First-principles data

As1 Sc4 Sn1 Te2 (P2/m) by r²SCAN => 5p orbital population per Te atom (occupied states) 4.7, centroid of the occupied Te 5p PDOS (E_F = 0) -4.05 eV
Ag1 Pd2 Te3 (P3̄m1) by r²SCAN => 4d orbital population per Ag atom (occupied states) 9.9, centroid of the occupied Ag 4d PDOS (E_F = 0) -3.84 eV, 4d orbital population per Pd atom (occupied states) 9.2, centroid of the occupied Pd 4d PDOS (E_F = 0) -3.06 eV, 5s orbital population per Te atom (occupied states) 1.8, centroid of the occupied Te 5s PDOS (E_F = 0) -11.27 eV
As2 O1 Sr1 Ti2 (P4/mmm) by r²SCAN => 3d orbital population per Ti atom (occupied states) 2.7, centroid of the occupied Ti 3d PDOS (E_F = 0) -2.87 eV, 4s orbital population per As atom (occupied states) 1.7, centroid of the occupied As 4s PDOS (E_F = 0) -11.09 eV, 4p orbital population per As atom (occupied states) 4.3, centroid of the occupied As 4p PDOS (E_F = 0) -2.98 eV
As3 In1 Pt4 Sr2 (P4̄m2) by r²SCAN => 4s orbital population per As atom (occupied states) 1.7, centroid of the occupied As 4s PDOS (E_F = 0) -11.73 eV, 4p orbital population per As atom (occupied states) 3.7, centroid of the occupied As 4p PDOS (E_F = 0) -4.32 eV
Ca1 Ga1 In1 Sc1 (P4mm) by r²SCAN => 4s orbital population per Ga atom (occupied states) 1.4, centroid of the occupied Ga 4s PDOS (E_F = 0) -6.28 eV, 4p orbital population per Ga atom (occupied states) 2.6, centroid of the occupied Ga 4p PDOS (E_F = 0) -2.09 eV
Hf1 Mg3 Zr12 (P4/mmm) by r²SCAN => 5d orbital population per Hf atom (occupied states) 3.0, centroid of the occupied Hf 5d PDOS (E_F = 0) -1.50 eV, 4d orbital population per Zr atom (occupied states) 3.2, centroid of the occupied Zr 4d PDOS (E_F = 0) -1.27 eV
La6GaGe2 (Immm) by r²SCAN => 5d orbital population per La atom (occupied states) 2.1, centroid of the occupied La 5d PDOS (E_F = 0) -1.34 eV, 4f orbital population per La atom (occupied states) 0.1, centroid of the occupied La 4f PDOS (E_F = 0) -1.06 eV, 4s orbital population per Ga atom (occupied states) 1.2, centroid of the occupied Ga 4s PDOS (E_F = 0) -5.76 eV
Sc4Pt2In (P63/mmc) by r²SCAN => 5p orbital population per In atom (occupied states) 2.8, centroid of the occupied In 5p PDOS (E_F = 0) -2.03 eV
B8 Eu1 H4 O15 (P2₁) by r²SCAN => 5d orbital population per Eu atom (occupied states) 0.6, centre of gravity of the occupied Eu 5d states with respect to the top of the valence band -7.48 eV, 4f orbital population per Eu atom (occupied states) 7.0, centre of gravity of the occupied Eu 4f states with respect to the top of the valence band -0.09 eV, 1s orbital population per H atom (occupied states) 0.2, centre of gravity of the occupied H 1s states with respect to the top of the valence band -10.46 eV
C₁₂H₁₇KO (P2₁) by r²SCAN+rVV10 => 2p orbital population per O atom (occupied states) 4.8, centre of gravity of the occupied O 2p states with respect to the top of the valence band -2.97 eV
C3 Mo2 Sc4 Si3 (C2/c) by r²SCAN => 2p orbital population per C atom (occupied states) 3.3, centroid of the occupied C 2p PDOS (E_F = 0) -3.49 eV
S1 Se3 Sn1 Zr1 (Pmn2₁) by r²SCAN+rVV10 => 4d orbital population per Zr atom (occupied states) 2.6, 5s orbital population per Sn atom (occupied states) 1.2, centroid of the occupied Sn 5s PDOS (E_F = 0) -7.85 eV, 5p orbital population per Sn atom (occupied states) 2.0, 4p orbital population per Se atom (occupied states) 4.5, centroid of the occupied Se 4p PDOS (E_F = 0) -2.11 eV
Cs3Y2(NH2)9 (R-3c) by r²SCAN => 1s orbital population per H atom (occupied states) 0.4, centre of gravity of the occupied H 1s states with respect to the top of the valence band -5.81 eV
La2Rh5Ga4 (Fmmm) by r²SCAN => 4s orbital population per Ga atom (occupied states) 1.1, centroid of the occupied Ga 4s PDOS (E_F = 0) -6.86 eV, 4p orbital population per Ga atom (occupied states) 2.0, centroid of the occupied Ga 4p PDOS (E_F = 0) -2.97 eV
Ba1 Nd2 Ni1 O5 (Immm) by r²SCAN+U => 2p orbital population per O atom (occupied states) 5.0, centre of gravity of the occupied O 2p states with respect to the top of the valence band -2.13 eV
Ac1 H1 O1 S1 (P3m1) by r²SCAN => 6d orbital population per Ac atom (occupied states) 1.4, centre of gravity of the occupied Ac 6d states with respect to the top of the valence band -2.99 eV, 5f orbital population per Ac atom (occupied states) 0.4, centre of gravity of the occupied Ac 5f states with respect to the top of the valence band -2.80 eV, 2p orbital population per O atom (occupied states) 4.7, centre of gravity of the occupied O 2p states with respect to the top of the valence band -4.00 eV
C₈H₆F₃IO₆S (P1̄) by r²SCAN+rVV10 => 3p orbital population per S atom (occupied states) 1.4, centre of gravity of the occupied S 3p states with respect to the top of the valence band -6.06 eV, 5p orbital population per I atom (occupied states) 3.7, centre of gravity of the occupied I 5p states with respect to the top of the valence band -3.08 eV, 2p orbital population per F atom (occupied states) 5.1, centre of gravity of the occupied F 2p states with respect to the top of the valence band -5.62 eV
Ir3 Sm5 (P4/ncc) by r²SCAN => 5d orbital population per Sm atom (occupied states) 2.1, centroid of the occupied Sm 5d PDOS (E_F = 0) -2.41 eV, 5d orbital population per Ir atom (occupied states) 8.1, centroid of the occupied Ir 5d PDOS (E_F = 0) -2.61 eV
Al4 Ga1 Pd1 (I4₁/amd) by r²SCAN => 3p orbital population per Al atom (occupied states) 2.0, centroid of the occupied Al 3p PDOS (E_F = 0) -3.85 eV
Co1 Hf1 La1 (P4/nmm) by r²SCAN => 5d orbital population per La atom (occupied states) 2.6, centroid of the occupied La 5d PDOS (E_F = 0) -1.68 eV, 4f orbital population per La atom (occupied states) 0.2, centroid of the occupied La 4f PDOS (E_F = 0) -1.45 eV, 5d orbital population per Hf atom (occupied states) 3.0, centroid of the occupied Hf 5d PDOS (E_F = 0) -1.90 eV
Fe1 Rh3 (Cmmm) by r²SCAN => 3d orbital population per Fe atom (occupied states) 6.4, centroid of the occupied Fe 3d PDOS (E_F = 0) -3.68 eV, 4d orbital population per Rh atom (occupied states) 8.2, centroid of the occupied Rh 4d PDOS (E_F = 0) -2.99 eV
Au1 Mg2 Rh1 (Fm3̄m) by r²SCAN => 4d orbital population per Rh atom (occupied states) 8.9, centroid of the occupied Rh 4d PDOS (E_F = 0) -2.08 eV, 5d orbital population per Au atom (occupied states) 9.8, centroid of the occupied Au 5d PDOS (E_F = 0) -5.43 eV
C₁₂H₁₄O₄S₃ (P1̄) by r²SCAN+rVV10 => 3p orbital population per S atom (occupied states) 2.4, centre of gravity of the occupied S 3p states with respect to the top of the valence band -5.36 eV
Hf1 Ti2 V1 (P4/mmm) by r²SCAN => 5d orbital population per Hf atom (occupied states) 3.3, centroid of the occupied Hf 5d PDOS (E_F = 0) -1.42 eV, 3d orbital population per Ti atom (occupied states) 2.9, centroid of the occupied Ti 3d PDOS (E_F = 0) -1.35 eV, 3d orbital population per V atom (occupied states) 3.9, centroid of the occupied V 3d PDOS (E_F = 0) -1.71 eV
Al2 Fe3 La1 (P6/mmm) by r²SCAN => 5d orbital population per La atom (occupied states) 2.7, centroid of the occupied La 5d PDOS (E_F = 0) -2.11 eV, 4f orbital population per La atom (occupied states) 0.2, centroid of the occupied La 4f PDOS (E_F = 0) -1.60 eV, 3d orbital population per Fe atom (occupied states) 6.7, centroid of the occupied Fe 3d PDOS (E_F = 0) -2.36 eV
Ba3 O9 Pa1 Ti2 (P3̄m1) by r²SCAN => 3d orbital population per Ti atom (occupied states) 2.1, centroid of the occupied Ti 3d PDOS (E_F = 0) -4.86 eV, 2p orbital population per O atom (occupied states) 4.9, centroid of the occupied O 2p PDOS (E_F = 0) -5.00 eV
As2 Br12 Cs5 (R3̄m) by r²SCAN+rVV10 => 5p orbital population per Cs atom (occupied states) 6.0, centroid of the occupied Cs 5p PDOS (E_F = 0) -7.16 eV, 4s orbital population per As atom (occupied states) 1.9, centroid of the occupied As 4s PDOS (E_F = 0) -9.98 eV, 4p orbital population per As atom (occupied states) 2.5, 4p orbital population per Br atom (occupied states) 5.5
F6 K1 Li2 Tl1 (R3) by r²SCAN => 2p orbital population per F atom (occupied states) 5.7, centre of gravity of the occupied F 2p states with respect to the top of the valence band -1.14 eV
LuNiGa (Pnma) by r²SCAN => 4s orbital population per Ga atom (occupied states) 1.1, centroid of the occupied Ga 4s PDOS (E_F = 0) -6.83 eV, 4p orbital population per Ga atom (occupied states) 2.5, centroid of the occupied Ga 4p PDOS (E_F = 0) -2.65 eV
F6 Hg1 K1 Tl1 (P312) by r²SCAN => 5d orbital population per Hg atom (occupied states) 9.9, centre of gravity of the occupied Hg 5d states with respect to the top of the valence band -3.41 eV, 2p orbital population per F atom (occupied states) 5.7, centre of gravity of the occupied F 2p states with respect to the top of the valence band -1.87 eV
Cu4 Dy4 K2 S9 (C2/m) by r²SCAN => 3p orbital population per K atom (occupied states) 6.0, centre of gravity of the occupied K 3p states with respect to the top of the valence band -13.81 eV, 5d orbital population per Dy atom (occupied states) 1.9, 3d orbital population per Cu atom (occupied states) 9.7, centre of gravity of the occupied Cu 3d states with respect to the top of the valence band -1.93 eV, 3p orbital population per S atom (occupied states) 4.9
C2 In2 Nb3 Ta1 (P3m1) by r²SCAN => 5d orbital population per Ta atom (occupied states) 3.9, centroid of the occupied Ta 5d PDOS (E_F = 0) -3.45 eV, 4d orbital population per Nb atom (occupied states) 4.1, centroid of the occupied Nb 4d PDOS (E_F = 0) -3.16 eV, 5s orbital population per In atom (occupied states) 1.1, centroid of the occupied In 5s PDOS (E_F = 0) -6.14 eV